Simulation summary

[HSE06-D3(BJ)//r²SCAN+rVV10] amorphous SiO2 with 4.1 OH per nm², reaction O-H* + SiH2(NEt2)2 → O-SiH(NEt2)2* + H2 (first ligand exchange), 1.45 nm² cell (remark: not checked against measurements; one patch of a glass that a learned potential made): E(pre-reaction complex) − E(surface) − E(gas-phase reactant) = -1.28 eV, net energy change from isolated reactants to isolated products = -1.96 eV, reaction energy from separated reactants to separated products at the most favorable site found = -2.00 eV, ΔE_rxn from separated reactants to products still adsorbed on the surface = -2.03 eV, E_des of the gas-phase product = 0.08 eV
[rev-vdW-DF2//r²SCAN+rVV10] clean Si(001)-2×1 with rebonded SB steps, reaction AsH3(g) → AsH2* + H* (dissociative adsorption) at two neighbouring rebonded atoms at a step's foot (bare Si and bare Si), 4.73 nm² cell (remark: not checked against measurements; the steps were kept buckled, though a level form with spins is lower in some methods): adsorption energy before reaction, E(adsorbed) − E(separated) = -0.48 eV